First-principles data

Formula	Symmetry	Case	Functional	Remark	Defect formation energy [eV]
orthorhombic disilicon dinitride oxide	Cmc2₁	neutral vacant O site, 30-atom supercell, referenced to the pure elements	r2SCAN meta-GGA	doubtful	6.0